m-HfO2, Hf-site Zr next to Hf-site Ta, charge 0, spin 1/2, about C1 symmetry, nucleus: Ta with 7 O at 2.01 to 2.23 Å, part of the defect and with the most spin by hybrid DFT (HSE06) (remark: transition-metal guests' couplings missed their lab check; much of the isotropic part may be the PAW potential's error; the PAW potential made test molecules' isotropic parts too large; the orbital term is left out, and may be large; the isotropic part lacks core polarization; in a test radical the isotropic part was over 25% off the all-electron value) -> principal ¹⁸¹Ta hyperfine value (smallest in size) -295 MHz, principal ¹⁸¹Ta hyperfine value (middle in size) -530 MHz, principal ¹⁸¹Ta hyperfine value (largest in size) -556 MHz
supported Fe_3 cluster on bare InP(110), lowest form found, including any reaction with the surface by rev-vdW-DF2 (remark: the same calculation in r2SCAN+rVV10 missed its lab check; an atom lies within the surface; it reacts with the surface, and a lower structure may well be missing) -> binding energy per atom against isolated adatoms (positive if bound) 0.35 eV, energy per atom relative to the bulk metal 0.79 eV, binding energy per atom against free atoms (positive if bound) 4.24 eV
hydroxylated wurtzite ZnO(0001), with 5.6 bridging OH per nm², band of the Mo-O stretch of OH bonded to Mo and Zn (mixed with the skeletal bend at Zn bonded to four O; one mode per cell) at the reacting site after the step O-H* + MoO2Cl2 → O-MoO2Cl* + HCl, 1.1 nm² cell by rev-vdW-DF2 (remark: the slab has an unscreened polarization field; the product may have lower forms) -> mean length of the stretching bonds 2.055 Å
tetragonal (P42/nmc) Hf0.5Zr0.5O2 with Mg on 6.25% of the cation sites and Ta on 12.5% of the cation sites, stress-free, one quasi-random Hf13Zr13Ta4Mg2O64 cell by DFT (LDA) (remark: not checked against measurements; the tetragonal cell is distorted, and is tetragonal only on average) -> shortest edge of the pseudocubic cell 4.999 Å, middle edge of the pseudocubic cell 5.015 Å, longest edge of the pseudocubic cell 5.112 Å
GaN, F at an interstitial site next to Ga-site Cd, charge -1, C1 but nearly Cs symmetry, local vibrational mode: the 2nd highest of 8, mostly of atoms other than the defect's F by DFT (r2SCAN) -> isotope shift of the harmonic wavenumber (¹⁵N in place of ¹⁴N at an N 2.33 Å from the defect's F) -19.2 cm-1
gas-phase reaction Si(OCH3)4 + N2H4 → Si(NHNH2)(OCH3)3 + CH3OH by r2SCAN-D4//ωB97X-D3(BJ) -> reaction enthalpy at 298 K 50.1 kJ/mol
ligand redistribution Al(CH3)2Cl(g) + GeH4(g) → AlH(CH3)Cl(g) + GeH3CH3(g) by ωB97M-V//ωB97X-D3(BJ) (remark: not checked against measurements) -> reaction enthalpy at 298 K 21.6 kJ/mol, Gibbs energy of reaction at 100 °C and 1 bar 17.5 kJ/mol, Gibbs energy of reaction at 200 °C and 1 bar 15.9 kJ/mol, Gibbs energy of reaction at 300 °C and 1 bar 14.3 kJ/mol, Gibbs energy of reaction at 400 °C and 1 bar 12.7 kJ/mol
(101) surface of α-cristobalite SiO2 with 4.9 Q³ silanols/nm², band of the O-C stretch of CH3 bonded to O (mixed with the bend of CH bonded to two C and Hf; 2 modes per cell) at the reacting site after the step O-H* + Hf(MeCp)2Me(OMe) → O-Hf(MeCp)2(OMe)* + CH4, 1.6 nm² cell by DFT-PBEsol (remark: not checked against measurements; another conformer than in r2SCAN+rVV10; the product may have lower forms; rough, from few k-points) -> infrared intensity (per cell, summed over both in-plane directions) 140 km/mol
one N atom on free-standing graphene with a divacancy whose 4 rim atoms each carry one H, where it lands by HSE06-D3(BJ) on r2SCAN+rVV10 geometries (remark: an electronic state is unsure) -> net spin moment 1 μB, size of the largest atomic moment that opposes the main one (in its PAW sphere) 0.16 μB, size of the largest atomic moment (in its PAW sphere) 0.58 μB
reaction AlH3(N(CH3)3)* → AlH2(N(CH3)3)* + H* on Al-terminated Al3Ta(110) precovered with 17.2 Al per nm², 1.4 nm² cell by harmonic transition-state theory on optB88-vdW//rev-vdW-DF2 (remark: the same calculation in rev-vdW-DF2 missed its lab check on clean surfaces' barriers; may be too fast, as any rise to the separated fragments isn't counted) -> log10 of the forward rate constant in s⁻¹ (200 °C) 10.2, log10 of the forward rate constant in s⁻¹ (300 °C) 10.7, log10 of the forward rate constant in s⁻¹ (400 °C) 11.1, log10 of the reaction probability per collision from the gas (300 °C) -0.9
H2SO4 attack on a WO2(OH)-OWO2OH cluster representing WO3 with W–O bond rupture in aqueous medium, 3 further explicit waters, etchant at 1 mol/L, its parts already together, a path on which the metal first binds the new group by PBE0-D3(BJ)/SMD//B3LYP-D4 (remark: this method missed its lab check; the metal has fewer neighbors than in many solids, so may react far more easily than its film; the metal may hold too few waters; ωB97M-V's barriers on metals are below measured ones; forms with a further bridge, which can be much lower, were left out) -> Gibbs energy barrier at 25 °C (largest rise from the reactants or any minimum reached first) 34.8 kJ/mol, log10 of the Eyring rate per bond in s⁻¹ (25 °C, 1 mol/L of preassociated etchant) 6.7
α-Al2O3, Al-site Ca next to O-site C, charge 0, spin 1/2, about C1 symmetry, nucleus: O with 3 Al at 1.82 to 2.07 Å, 2.38 Å from the atom with the most spin by r2SCAN on HSE06 geometries (remark: this charge is never the stable one; in a test radical the isotropic part was over 25% off the all-electron value) -> isotropic ¹⁷O hyperfine coupling a -82.9 MHz, axial ¹⁷O hyperfine coupling b (A∥ = a + 2b) -19.7 MHz
tetragonal ZrSiO4 [I4_1/amd, #141], Zr-site Y next to Si-site P, charge +1, spin 1/2, about Cs symmetry, nucleus: Zr with 8 O at 2.06 to 2.28 Å, 2.28 Å from the atom with the most spin by r2SCAN on HSE06 geometries (remark: the isotropic part is numerically unsure by about 3 MHz; the isotropic part lacks core polarization; in a test radical the isotropic part was over 25% off the all-electron value) -> isotropic ⁹¹Zr hyperfine coupling a 4.58 MHz
hydroxyl-terminated hexagonal La2O3(0001) with a surface OH density of 10.0 nm⁻², band of the bend of OH bonded to Hf and two La (the 3rd highest in wavenumber of 4 such; one mode per cell) at the reacting site before the step O-HfCl3* + H2O → O-HfCl2(OH)* + HCl (earlier: HfCl4 binds at O-H and loses Cl as HCl), 1.2 nm² cell by DFT-PBEsol (remark: not checked against measurements; one of several forms of this termination; less sure, as it couples to atoms that were held) -> infrared intensity (per cell, field normal to the surface) 2.9 km/mol
the aqueous conversion of [Y(NH2O)(H2O)6]²⁺ (distorted dodecahedral, singlet, ligand bound by 1 O on N and 1 amine N) to [Y(NH2OH)(OH)(H2O)5]²⁺ (capped octahedral, singlet, ligand bound by 1 O on N, protonated at amine N), balanced by liquid water; ligand, in any protonation state: hydroxylamine by PBE0-D3(BJ)/SMD//B3LYP-D4 with no outer waters (remark: not checked against measurements) -> standard Gibbs energy change at 25 °C 2.3 kJ/mol
inward diffusion of O at the Pt(111) surface, the most weakly bound atom of an adsorbed layer of 10.6 O atoms/nm² (5 per cell), with the others left on the surface, from its most stable site up to 2.15 Å deep to that 2.15 to 4.3 Å deep by BEEF-vdW + harmonic transition-state theory on rescaled rev-vdW-DF2 geometries and vibrations (remark: not checked against measurements; the layer reconstructs the surface, and other reconstructions may be lower; the saddle leads to a state with a displaced host atom) -> log10 of the rate constant in s⁻¹ (200 °C) 3.1, log10 of the rate constant in s⁻¹ (300 °C) 4.8, log10 of the rate constant in s⁻¹ (400 °C) 6.1
reaction H2O* → OH* + H* on Si-terminated IrSi(011) (axes b < a < c) precovered with 15.3 Si per nm², 1.57 nm² cell by optB88-vdW//rev-vdW-DF2 (remark: the same calculation in rev-vdW-DF2 missed its lab check on clean surfaces' barriers; the layer is metastable) -> energy of the transition state relative to the gas-phase reactant -0.22 eV, energy of the transition state less that on the clean surface, both relative to the gas 0.21 eV
H interstitial at SiO2/polar Al0.25Ga0.75N interfaces, 0.0 Å into the amorphous SiO2 from interface 2, the N face, (000-1), of Al0.25Ga0.75N against SiO2, bonded to 1 O at charge +1, bonded to 1 N at charge -1 by hybrid DFT (HSE06) (remark: one site in one model; shallow levels aren't counted; the H stays a proton, with its electrons on the stack's own atoms; its depth differs with its charge) -> stable charge with the Fermi level at the VBM of Al0.25Ga0.75N 1 e, stable charge with the Fermi level at the CBM of Al0.25Ga0.75N -1 e
orthorhombic NiSi [Pnma, #62], Sb randomly substituted for Si, 3.1 per 100 lattice sites, or 6% of the Si sites by r2SCAN on PBEsol geometries -> density of states at the Fermi level 0.27 states/(eV atom)
cubic ordered AlSb0.75As0.25 [P-43m, #215], Al-site Ru, an ordered alloy by hybrid DFT (HSE06) -> distance from the Ru atom to its nearest neighbour, As (charge -1) 2.47 Å, displacement of the Ru atom from the lattice site (charge -1) 0.10 Å
cubic Ag [Fm-3m, #225], Os at a substitutional site by optB86b-vdW on r2SCAN geometries (remark: not checked against measurements) -> solution energy (against bulk Os) 2.78 eV
O vacancy decorated with H and F near the interface of amorphous SiO2 on amorphous InGaZnO4, 0.3 Å into the amorphous SiO2 from interface 1 by HISS (remark: one site in one model; not checked against measurements) -> binding energy (positive if bound) relative to a free H atom and a free F atom (Fermi level at the CBM of amorphous InGaZnO4) 8.57 eV
a-In–Ga–Zn–O with cation ratio In:Ga:Zn = 1:2:1, Zn atom (bonded to 4 O at 1.94 to 2.08 Å) (the higher in coupling of 2 such), defect-free, quenched sample 7 by HSE06 on r2SCAN geometries (remark: such values missed their lab check; a learned potential made the glass; the sign means little, as η is near 1) -> quadrupole coupling C_Q of ⁶⁷Zn -23.1 MHz
bixbyite Y2O3, Y-site Si, charge +2, spin 1/2, on the Y site with 6 O at a mean 2.28 Å, about C1 symmetry, nucleus: O with 3 Y at 2.23 to 2.34 Å, with the most spin by PBEsol on HSE06 geometries -> isotropic ¹⁷O hyperfine coupling a -21.9 MHz, axial ¹⁷O hyperfine coupling b (A∥ = a + 2b) -86.5 MHz, quadrupole coupling eQVzz/h of ¹⁷O -9.60 MHz, net spin on the atom (in its Voronoi cell) 0.590 electrons
antipolar orthorhombic (Pbca) ZrO2 with Zn on 6.25% of the cation sites and Mo on 6.25% of the cation sites, stress-free, one quasi-random Zr28Zn2Mo2O64 cell by DFT (LDA) (remark: not checked against measurements) -> energy relative to the polar Pca21 phase -4.8 meV per formula unit
hydroxylated (-111) surface of monoclinic ZrO2 with 4.5 bridging OH groups per nm², surface Zr atom (bonded to 6 O, and to F of the adsorbate; 1.6 Å below the adsorbate-free surface's top heavy atom) beside intact adsorbed SF6, coverage 0.75 per nm² by HSE06 ΔSCF on r2SCAN+rVV10 geometries (remark: its lab check passed, but had no case like this; its calibration, in a metal, may not carry over; less sure for a transition metal in a compound) -> core-level Zr 3d5/2 binding energy (from the vacuum level of the adsorbate-free surface, calibrated to one measured line) 185.92 eV
Ru(10-10) with 4.4 F per nm² on its terrace, etch step *RuF2 + *F → RuF3(g) (the Ru is an adatom, and takes F from the terrace), 0.92 nm² cell by r2SCAN+rVV10 (remark: not checked against measurements; its electronic state is in doubt; r2SCAN+rVV10's magnetism here may be an artefact) -> reaction energy (to the adsorbed products, before desorption) 0.03 eV
gaseous Zr(NMe2)2(OH)2, name: bis(dimethylamido)dihydroxozirconium by G0W0@ωB97X-D3(BJ)//ωB97X-D3(BJ) (remark: not checked against measurements) -> binding energy of occupied level 13 (counted from the highest, with levels of like energy grouped) 16.1 eV, binding energy of occupied level 14 (counted from the highest, with levels of like energy grouped) 19.6 eV, binding energy of occupied level 15 (counted from the highest, with levels of like energy grouped) 22.7 eV, binding energy of occupied level 16 (counted from the highest, with levels of like energy grouped) 26.8 eV, binding energy of occupied level 17 (counted from the highest, with levels of like energy grouped) 29.3 eV, binding energy of occupied level 18 (counted from the highest, with levels of like energy grouped) 36.5 eV
a Ga vacancy near the interface of HfO2 on GaN(0001), 4.2 Å into the GaN from interface 2, the N face, (000-1), of GaN against HfO2, at a site bonded to 4 N by DFT (r2SCAN) (remark: one site in one model; a metastable level in HSE06; the defect moves or rebonds away from this site; includes a wider rearrangement of the stack; the same calculation in HSE06 missed its lab check) -> transition level above valence band of GaN (+3/+2) 1.24 eV, transition level above valence band of GaN (+3/0) 0.68 eV
Ge4Se3S [P-1], Si on S's site, an ordered alloy by r2SCAN+rVV10 -> distance from the Si atom to its nearest neighbour, Se (charge +2) 2.43 Å, displacement of the Si atom from the lattice site (charge +2) 0.90 Å, distance from the Si atom to its nearest neighbour, Ge (charge 0) 2.44 Å, displacement of the Si atom from the lattice site (charge 0) 0.60 Å, distance from the Si atom to its nearest neighbour, Ge (charge -2) 2.46 Å, displacement of the Si atom from the lattice site (charge -2) 0.13 Å
P [Cmce], (010) surface, black-phosphorus-type structure, axes a < c < b, 16.0 Å slab, relaxed in the 1×1 cell, cut between atomic planes 3.22 Å apart by r2SCAN+rVV10 (remark: may be a surface state) -> depth of the highest filled level below the vacuum level 4.66 eV
amorphous SrTiO3, reaction Ti-O + NH3 → Ti-NH2 + H-O of one molecule with one Ti-O bond, at one 1.92 Å bond picked as typical, with the attacked Ti bonded to 5 O, and the leaving O to 3 Ti and 2 Sr at angles of 84°, 92°, 102° and 114° to the bond, with the molecule beside it, before it reacts by r2SCAN+rVV10 (remark: a learned potential made the glass; other bonds change too) -> Bader charge of the attacked Ti 2.20 e, Bader charge of the leaving O -1.23 e, Bader charge of the molecule's N -1.46 e, Bader charge of the transferred H 0.42 e